First-principles data

P3121 GeO2(10-10) on Pnma YScO3(110) was studied in r2SCAN+rVV10 with HSE06 band edges, where its valence offset (film less substrate) equals -0.85 eV and its conduction offset (film less substrate) equals -1.71 eV. SrAl2S4 (Cccm, #66) was studied in r2SCAN meta-GGA, where its electron polaron mass equals 1.2 m_e. C15H10O2 (P-1, #2) was studied in r2SCAN+rVV10 shifted to the HSE06 gap, where its Abbe number equals 4.3. amorphous Co-B-Ta alloy (30 at.% B and 11 at.% Ta, balance Co) was studied in r2SCAN meta-GGA (remark: a learned potential made the glass; the density missed its lab check), where its mean coordination by solid-angle shells equals 11.820 and its mean bond length by solid-angle shells equals 2.404 Å. Within r2SCAN+U+rVV10, Fe(O2)F2 (P-1, #2) is found to have a hole density of states mass of 22 m_e, an effective density of valence states at 300 K of 2.6e+21 per cm³ and a distance to the next valence band of its spin of 1.08 eV. NiAs-type RhTe (10-10)/orthorhombic Sr2In2O5 (100) was studied in r2SCAN+rVV10, where its interface dipole equals 2.63 eV. Sr5Ga2N4 (Cmce, #64) was studied in r2SCAN meta-GGA, where its net magnetic moment equals 0.0 μB per atom. La2Ni16Zn (R3m, #160) was studied in r2SCAN + SOC, where its magnetic anisotropy constant equals 1.14 MJ/m³, its magnetic anisotropy energy equals 0.11 meV per magnetic atom, its magnetic anisotropy field equals 8.5 T, its magnetic hardness parameter equals 3.55 and its bound on the energy product equals 23 kJ/m³.